Relaxed structures from a DFT study of CCC adsorbed on Al/Cu-terminated η2-CuAl(001) (axes b < c < a)

They can include metastable forms and reference structures, such as a clean host or a free molecule. Learned potentials proposed many of the starting structures, and made any amorphous part.

A slab (Al60C3Cu55), relaxed in rev-vdW-DF2 with the first 80 atoms held:
118
Lattice="11.861 0 0 -5.7262 10.3872 0 0 0 27.5" pbc="T T F"
Al 3.222 1.439 6
Cu 5.719 1.651 6.026
Al -0.295 3.516 6
Cu 2.202 3.728 6.026
Al 8.048 5.594 6
Cu -1.315 5.806 6.026
Al 4.531 7.671 6
Cu 7.028 7.883 6.026
Al 1.013 9.749 6
Cu 3.511 9.961 6.026
Al 8.217 1.863 6.053
Al 4.699 3.94 6.053
Al 1.182 6.018 6.053
Al -2.335 8.095 6.053
Al 6.008 10.173 6.053
Cu 1.074 1.818 7.314
Cu 9.417 3.895 7.314
Cu 5.9 5.973 7.314
Cu 2.382 8.05 7.314
Cu -1.135 10.128 7.314
Cu 10.333 1.429 7.399
Cu 6.815 3.507 7.399
Cu 3.298 5.584 7.399
Cu -0.219 7.662 7.399
Cu -3.737 9.739 7.399
Al 5.745 1.694 8.638
Al 2.228 3.772 8.638
Al -1.29 5.849 8.638
Al 7.054 7.926 8.638
Al 3.536 10.004 8.638
Al 2.954 0.985 8.86
Al -0.563 3.063 8.86
Al 7.78 5.14 8.86
Al 4.263 7.217 8.86
Al 0.745 9.295 8.86
Al 0.163 0.276 9.083
Al 8.507 2.353 9.083
Al 4.989 4.431 9.083
Al 1.472 6.508 9.083
Al -2.046 8.586 9.083
Cu 7.436 0.541 10.321
Cu 3.919 2.618 10.321
Cu 0.401 4.696 10.321
Cu -3.116 6.773 10.321
Cu 5.227 8.851 10.321
Cu 4.834 0.152 10.406
Cu 1.317 2.229 10.406
Cu -2.201 4.307 10.406
Cu 6.143 6.384 10.406
Cu 2.625 8.462 10.406
Al 9.552 0.107 11.668
Cu 0.189 0.319 11.694
Al 2.686 0.531 11.72
Al 6.035 2.185 11.668
Cu 8.532 2.397 11.694
Al -0.832 2.608 11.72
Al 2.517 4.262 11.668
Cu 5.015 4.474 11.694
Al 7.512 4.686 11.72
Al -1 6.34 11.668
Cu 1.497 6.551 11.694
Al 3.995 6.763 11.72
Al -4.518 8.417 11.668
Cu -2.02 8.629 11.694
Al 0.477 8.841 11.72
Cu 7.404 0.486 12.982
Cu 3.886 2.564 12.982
Cu 0.369 4.641 12.982
Cu -3.148 6.718 12.982
Cu 5.195 8.796 12.982
Cu 4.802 0.097 13.067
Cu 1.284 2.175 13.067
Cu -2.233 4.252 13.067
Cu 6.111 6.33 13.067
Cu 2.593 8.407 13.067
Al 0.214 0.362 14.305
Al 8.557 2.44 14.305
Al 5.04 4.517 14.305
Al 1.523 6.595 14.305
Al -1.995 8.672 14.305
Al 5.794 1.782 14.513
Al -1.194 5.878 14.537
Al 3.573 10.072 14.521
Al 2.236 3.818 14.615
Al 7.017 7.91 14.61
Al 2.992 1.027 14.689
Al -0.552 3.093 14.705
Al 7.83 5.141 14.727
Al 4.251 7.29 14.758
Al 0.755 9.351 14.76
Cu -3.796 9.595 15.912
Cu -2.878 7.13 15.961
Cu 10.178 1.319 16.057
Cu 6.703 3.401 16.081
Cu 3.241 5.487 16.092
Cu -0.32 7.524 16.107
Cu 7.66 0.976 16.16
Cu 4.146 3.14 16.243
Cu 5.503 9.299 16.16
Cu 0.737 5.131 16.339
Al 0.452 0.976 17.134
Cu 3.144 1.119 17.085
Al 8.886 3.131 17.107
Al 1.93 7.273 17.132
Cu -0.54 3.262 17.168
Al 5.435 5.215 17.166
Al 5.522 1.304 17.282
Cu 7.844 5.397 17.258
Al -1.545 5.53 17.312
Cu 4.449 7.435 17.288
Cu 0.782 9.454 17.283
Al 3.31 9.65 17.31
Al -1.732 9.05 17.456
Al 1.927 3.224 17.633
Al 7.074 7.81 17.64
C -3.523 9.221 18.391
C 1.988 0.156 18.682
C 1.768 1.457 18.707

A slab (Al60C3Cu55), relaxed in rev-vdW-DF2 with the first 80 atoms held:
118
Lattice="11.861 0 0 -5.7262 10.3872 0 0 0 27.5" pbc="T T F"
Al 3.222 1.439 6
Cu 5.719 1.651 6.026
Al -0.295 3.516 6
Cu 2.202 3.728 6.026
Al 8.048 5.594 6
Cu -1.315 5.806 6.026
Al 4.531 7.671 6
Cu 7.028 7.883 6.026
Al 1.013 9.749 6
Cu 3.511 9.961 6.026
Al 8.217 1.863 6.053
Al 4.699 3.94 6.053
Al 1.182 6.018 6.053
Al -2.335 8.095 6.053
Al 6.008 10.173 6.053
Cu 1.074 1.818 7.314
Cu 9.417 3.895 7.314
Cu 5.9 5.973 7.314
Cu 2.382 8.05 7.314
Cu -1.135 10.128 7.314
Cu 10.333 1.429 7.399
Cu 6.815 3.507 7.399
Cu 3.298 5.584 7.399
Cu -0.219 7.662 7.399
Cu -3.737 9.739 7.399
Al 5.745 1.694 8.638
Al 2.228 3.772 8.638
Al -1.29 5.849 8.638
Al 7.054 7.926 8.638
Al 3.536 10.004 8.638
Al 2.954 0.985 8.86
Al -0.563 3.063 8.86
Al 7.78 5.14 8.86
Al 4.263 7.217 8.86
Al 0.745 9.295 8.86
Al 0.163 0.276 9.083
Al 8.507 2.353 9.083
Al 4.989 4.431 9.083
Al 1.472 6.508 9.083
Al -2.046 8.586 9.083
Cu 7.436 0.541 10.321
Cu 3.919 2.618 10.321
Cu 0.401 4.696 10.321
Cu -3.116 6.773 10.321
Cu 5.227 8.851 10.321
Cu 4.834 0.152 10.406
Cu 1.317 2.229 10.406
Cu -2.201 4.307 10.406
Cu 6.143 6.384 10.406
Cu 2.625 8.462 10.406
Al 9.552 0.107 11.668
Cu 0.189 0.319 11.694
Al 2.686 0.531 11.72
Al 6.035 2.185 11.668
Cu 8.532 2.397 11.694
Al -0.832 2.608 11.72
Al 2.517 4.262 11.668
Cu 5.015 4.474 11.694
Al 7.512 4.686 11.72
Al -1 6.34 11.668
Cu 1.497 6.551 11.694
Al 3.995 6.763 11.72
Al -4.518 8.417 11.668
Cu -2.02 8.629 11.694
Al 0.477 8.841 11.72
Cu 7.404 0.486 12.982
Cu 3.886 2.564 12.982
Cu 0.369 4.641 12.982
Cu -3.148 6.718 12.982
Cu 5.195 8.796 12.982
Cu 4.802 0.097 13.067
Cu 1.284 2.175 13.067
Cu -2.233 4.252 13.067
Cu 6.111 6.33 13.067
Cu 2.593 8.407 13.067
Al 0.214 0.362 14.305
Al 8.557 2.44 14.305
Al 5.04 4.517 14.305
Al 1.523 6.595 14.305
Al -1.995 8.672 14.305
Al 5.772 1.771 14.515
Al 2.249 3.831 14.524
Al -1.264 5.927 14.532
Al 7.108 8.009 14.548
Al 3.57 10.026 14.574
Al 2.987 1.013 14.732
Al 4.325 7.246 14.741
Al 0.738 9.317 14.695
Al -0.546 3.106 14.757
Al 7.813 5.196 14.771
Cu 7.676 0.984 16.036
Cu 3.198 5.448 16.042
Cu 10.211 1.285 16.1
Cu 4.138 3.075 16.146
Cu 6.711 3.372 16.102
Cu 0.623 5.135 16.149
Cu -0.345 7.526 16.082
Cu -3.786 9.605 16.127
Cu -2.872 7.233 16.233
Cu 5.459 9.31 16.225
Al 0.54 0.996 17.142
Al 5.377 5.162 17.13
Al 1.89 7.21 17.107
Cu 0.869 9.432 17.086
Cu 2.948 1.212 17.183
Al 8.889 3.046 17.165
Cu 4.315 7.387 17.238
Al 5.494 1.448 17.323
Cu -0.503 3.23 17.263
Al 1.972 3.45 17.326
Cu 7.853 5.295 17.274
Al -1.534 5.473 17.32
Al 6.786 7.54 17.321
Al -1.713 9.221 17.464
Al 3.387 9.682 17.598
C -0.489 10.291 18.598
C 2.059 9.879 18.999
C 0.792 10.078 19.055

A slab (Al60C3Cu55), relaxed in rev-vdW-DF2 with the first 80 atoms held:
118
Lattice="11.861 0 0 -5.7262 10.3872 0 0 0 27.5" pbc="T T F"
Al 3.222 1.439 6
Cu 5.719 1.651 6.026
Al -0.295 3.516 6
Cu 2.202 3.728 6.026
Al 8.048 5.594 6
Cu -1.315 5.806 6.026
Al 4.531 7.671 6
Cu 7.028 7.883 6.026
Al 1.013 9.749 6
Cu 3.511 9.961 6.026
Al 8.217 1.863 6.053
Al 4.699 3.94 6.053
Al 1.182 6.018 6.053
Al -2.335 8.095 6.053
Al 6.008 10.173 6.053
Cu 1.074 1.818 7.314
Cu 9.417 3.895 7.314
Cu 5.9 5.973 7.314
Cu 2.382 8.05 7.314
Cu -1.135 10.128 7.314
Cu 10.333 1.429 7.399
Cu 6.815 3.507 7.399
Cu 3.298 5.584 7.399
Cu -0.219 7.662 7.399
Cu -3.737 9.739 7.399
Al 5.745 1.694 8.638
Al 2.228 3.772 8.638
Al -1.29 5.849 8.638
Al 7.054 7.926 8.638
Al 3.536 10.004 8.638
Al 2.954 0.985 8.86
Al -0.563 3.063 8.86
Al 7.78 5.14 8.86
Al 4.263 7.217 8.86
Al 0.745 9.295 8.86
Al 0.163 0.276 9.083
Al 8.507 2.353 9.083
Al 4.989 4.431 9.083
Al 1.472 6.508 9.083
Al -2.046 8.586 9.083
Cu 7.436 0.541 10.321
Cu 3.919 2.618 10.321
Cu 0.401 4.696 10.321
Cu -3.116 6.773 10.321
Cu 5.227 8.851 10.321
Cu 4.834 0.152 10.406
Cu 1.317 2.229 10.406
Cu -2.201 4.307 10.406
Cu 6.143 6.384 10.406
Cu 2.625 8.462 10.406
Al 9.552 0.107 11.668
Cu 0.189 0.319 11.694
Al 2.686 0.531 11.72
Al 6.035 2.185 11.668
Cu 8.532 2.397 11.694
Al -0.832 2.608 11.72
Al 2.517 4.262 11.668
Cu 5.015 4.474 11.694
Al 7.512 4.686 11.72
Al -1 6.34 11.668
Cu 1.497 6.551 11.694
Al 3.995 6.763 11.72
Al -4.518 8.417 11.668
Cu -2.02 8.629 11.694
Al 0.477 8.841 11.72
Cu 7.404 0.486 12.982
Cu 3.886 2.564 12.982
Cu 0.369 4.641 12.982
Cu -3.148 6.718 12.982
Cu 5.195 8.796 12.982
Cu 4.802 0.097 13.067
Cu 1.284 2.175 13.067
Cu -2.233 4.252 13.067
Cu 6.111 6.33 13.067
Cu 2.593 8.407 13.067
Al 0.214 0.362 14.305
Al 8.557 2.44 14.305
Al 5.04 4.517 14.305
Al 1.523 6.595 14.305
Al -1.995 8.672 14.305
Al 5.786 1.784 14.52
Al -1.232 5.928 14.52
Al 7.096 7.972 14.537
Al 3.556 10.062 14.537
Al 2.204 3.731 14.629
Al 3.01 0.988 14.722
Al -0.589 3.113 14.722
Al 7.818 5.166 14.742
Al 0.75 9.34 14.742
Al 4.319 7.313 14.83
Cu 3.21 5.434 15.91
Cu 10.227 1.299 16.047
Cu -3.8 9.583 16.047
Cu 7.652 1.005 16.147
Cu 4.106 3.011 16.108
Cu 6.651 3.41 16.132
Cu 0.654 5.05 16.105
Cu -2.813 7.187 16.148
Cu -0.225 7.471 16.132
Cu 5.484 9.285 16.186
Al 0.572 0.969 17.126
Al 8.878 3.078 17.122
Al -1.591 9.261 17.122
Cu 3.044 1.097 17.222
Cu -0.508 3.195 17.221
Al 5.326 5.267 17.214
Cu 7.82 5.328 17.247
Al 2.04 7.207 17.213
Cu 0.891 9.421 17.247
Al 5.489 1.309 17.3
Al -1.503 5.439 17.3
Al 6.943 7.623 17.355
Al 3.324 9.759 17.354
Cu 4.529 7.664 17.711
Al 1.923 3.254 17.791
C 3.53 5.981 17.958
C 2.976 5.038 18.82
C 2.417 4.088 19.453

A slab (Al60C3Cu55), relaxed in rev-vdW-DF2 with the first 80 atoms held:
118
Lattice="11.861 0 0 -5.7262 10.3872 0 0 0 27.5" pbc="T T F"
Al 3.222 1.439 6
Cu 5.719 1.651 6.026
Al -0.295 3.516 6
Cu 2.202 3.728 6.026
Al 8.048 5.594 6
Cu -1.315 5.806 6.026
Al 4.531 7.671 6
Cu 7.028 7.883 6.026
Al 1.013 9.749 6
Cu 3.511 9.961 6.026
Al 8.217 1.863 6.053
Al 4.699 3.94 6.053
Al 1.182 6.018 6.053
Al -2.335 8.095 6.053
Al 6.008 10.173 6.053
Cu 1.074 1.818 7.314
Cu 9.417 3.895 7.314
Cu 5.9 5.973 7.314
Cu 2.382 8.05 7.314
Cu -1.135 10.128 7.314
Cu 10.333 1.429 7.399
Cu 6.815 3.507 7.399
Cu 3.298 5.584 7.399
Cu -0.219 7.662 7.399
Cu -3.737 9.739 7.399
Al 5.745 1.694 8.638
Al 2.228 3.772 8.638
Al -1.29 5.849 8.638
Al 7.054 7.926 8.638
Al 3.536 10.004 8.638
Al 2.954 0.985 8.86
Al -0.563 3.063 8.86
Al 7.78 5.14 8.86
Al 4.263 7.217 8.86
Al 0.745 9.295 8.86
Al 0.163 0.276 9.083
Al 8.507 2.353 9.083
Al 4.989 4.431 9.083
Al 1.472 6.508 9.083
Al -2.046 8.586 9.083
Cu 7.436 0.541 10.321
Cu 3.919 2.618 10.321
Cu 0.401 4.696 10.321
Cu -3.116 6.773 10.321
Cu 5.227 8.851 10.321
Cu 4.834 0.152 10.406
Cu 1.317 2.229 10.406
Cu -2.201 4.307 10.406
Cu 6.143 6.384 10.406
Cu 2.625 8.462 10.406
Al 9.552 0.107 11.668
Cu 0.189 0.319 11.694
Al 2.686 0.531 11.72
Al 6.035 2.185 11.668
Cu 8.532 2.397 11.694
Al -0.832 2.608 11.72
Al 2.517 4.262 11.668
Cu 5.015 4.474 11.694
Al 7.512 4.686 11.72
Al -1 6.34 11.668
Cu 1.497 6.551 11.694
Al 3.995 6.763 11.72
Al -4.518 8.417 11.668
Cu -2.02 8.629 11.694
Al 0.477 8.841 11.72
Cu 7.404 0.486 12.982
Cu 3.886 2.564 12.982
Cu 0.369 4.641 12.982
Cu -3.148 6.718 12.982
Cu 5.195 8.796 12.982
Cu 4.802 0.097 13.067
Cu 1.284 2.175 13.067
Cu -2.233 4.252 13.067
Cu 6.111 6.33 13.067
Cu 2.593 8.407 13.067
Al 0.214 0.362 14.305
Al 8.557 2.44 14.305
Al 5.04 4.517 14.305
Al 1.523 6.595 14.305
Al -1.995 8.672 14.305
Al 7.096 7.999 14.524
Al 2.936 0.955 14.59
Al 5.773 1.748 14.561
Al 2.261 3.822 14.561
Al -1.242 5.913 14.555
Al 3.569 10.077 14.555
Al -0.553 3.094 14.702
Al 0.769 9.319 14.703
Al 7.816 5.199 14.764
Al 4.297 7.278 14.764
Cu 10.291 1.283 16.109
Cu 6.736 3.384 16.09
Cu 3.228 5.455 16.09
Cu -0.328 7.555 16.109
Cu -3.83 9.581 16.052
Cu 7.685 1.018 16.227
Cu 4.222 3.132 16.178
Cu 0.698 5.144 16.227
Cu -2.849 7.234 16.202
Cu 5.5 9.307 16.202
Cu 3.058 1.163 16.891
Al 8.941 3.1 17.105
Cu -0.495 3.252 17.144
Al 1.915 7.25 17.105
Cu 0.877 9.447 17.145
Al 5.418 5.157 17.175
Cu 7.871 5.325 17.273
Al -1.512 5.486 17.325
Cu 4.38 7.387 17.273
Al 6.851 7.585 17.339
Al 3.325 9.635 17.325
Al 0.562 0.952 17.38
Al -1.647 9.262 17.382
Al 5.542 1.34 17.478
Al 2.015 3.425 17.477
C 4.154 0.448 18.727
C 1.903 1.78 18.726
C 3.027 1.111 18.962

A slab (Al60C3Cu55), relaxed in rev-vdW-DF2 with the first 80 atoms held:
118
Lattice="11.861 0 0 -5.7262 10.3872 0 0 0 27.5" pbc="T T F"
Al 3.222 1.439 6
Cu 5.719 1.651 6.026
Al -0.295 3.516 6
Cu 2.202 3.728 6.026
Al 8.048 5.594 6
Cu -1.315 5.806 6.026
Al 4.531 7.671 6
Cu 7.028 7.883 6.026
Al 1.013 9.749 6
Cu 3.511 9.961 6.026
Al 8.217 1.863 6.053
Al 4.699 3.94 6.053
Al 1.182 6.018 6.053
Al -2.335 8.095 6.053
Al 6.008 10.173 6.053
Cu 1.074 1.818 7.314
Cu 9.417 3.895 7.314
Cu 5.9 5.973 7.314
Cu 2.382 8.05 7.314
Cu -1.135 10.128 7.314
Cu 10.333 1.429 7.399
Cu 6.815 3.507 7.399
Cu 3.298 5.584 7.399
Cu -0.219 7.662 7.399
Cu -3.737 9.739 7.399
Al 5.745 1.694 8.638
Al 2.228 3.772 8.638
Al -1.29 5.849 8.638
Al 7.054 7.926 8.638
Al 3.536 10.004 8.638
Al 2.954 0.985 8.86
Al -0.563 3.063 8.86
Al 7.78 5.14 8.86
Al 4.263 7.217 8.86
Al 0.745 9.295 8.86
Al 0.163 0.276 9.083
Al 8.507 2.353 9.083
Al 4.989 4.431 9.083
Al 1.472 6.508 9.083
Al -2.046 8.586 9.083
Cu 7.436 0.541 10.321
Cu 3.919 2.618 10.321
Cu 0.401 4.696 10.321
Cu -3.116 6.773 10.321
Cu 5.227 8.851 10.321
Cu 4.834 0.152 10.406
Cu 1.317 2.229 10.406
Cu -2.201 4.307 10.406
Cu 6.143 6.384 10.406
Cu 2.625 8.462 10.406
Al 9.552 0.107 11.668
Cu 0.189 0.319 11.694
Al 2.686 0.531 11.72
Al 6.035 2.185 11.668
Cu 8.532 2.397 11.694
Al -0.832 2.608 11.72
Al 2.517 4.262 11.668
Cu 5.015 4.474 11.694
Al 7.512 4.686 11.72
Al -1 6.34 11.668
Cu 1.497 6.551 11.694
Al 3.995 6.763 11.72
Al -4.518 8.417 11.668
Cu -2.02 8.629 11.694
Al 0.477 8.841 11.72
Cu 7.404 0.486 12.982
Cu 3.886 2.564 12.982
Cu 0.369 4.641 12.982
Cu -3.148 6.718 12.982
Cu 5.195 8.796 12.982
Cu 4.802 0.097 13.067
Cu 1.284 2.175 13.067
Cu -2.233 4.252 13.067
Cu 6.111 6.33 13.067
Cu 2.593 8.407 13.067
Al 0.214 0.362 14.305
Al 8.557 2.44 14.305
Al 5.04 4.517 14.305
Al 1.523 6.595 14.305
Al -1.995 8.672 14.305
Al -1.26 5.919 14.508
Al 7.095 7.994 14.539
Al 3.588 10.087 14.524
Al 5.797 1.724 14.576
Al 2.207 3.797 14.58
Al 4.31 7.29 14.717
Al 0.8 9.3 14.716
Al 2.973 1.014 14.8
Al -0.573 3.135 14.759
Al 7.79 5.17 14.776
Cu 3.238 5.486 15.899
Cu 4.11 2.98 15.955
Cu -0.307 7.49 16.039
Cu 10.28 1.301 16.086
Cu 6.628 3.378 16.149
Cu -3.814 9.591 16.1
Cu 7.705 0.975 16.18
Cu 0.664 5.132 16.169
Cu -2.9 7.173 16.176
Cu 5.498 9.301 16.181
Al 0.661 1.068 17.122
Al 8.913 3.061 17.111
Al 1.899 7.161 17.12
Al -1.601 9.258 17.114
Cu 4.332 7.372 17.197
Cu 0.849 9.386 17.196
Cu -0.412 3.243 17.283
Cu 7.766 5.248 17.297
Al -1.552 5.445 17.279
Al 6.752 7.458 17.278
Al 3.302 9.608 17.289
Cu 3.08 1.101 17.375
Al 5.675 1.234 17.546
Al 2.136 3.715 17.594
Al 5.093 5.009 17.589
C 3.71 4.153 18.774
C 4.378 1.618 18.912
C 4.052 2.883 18.976
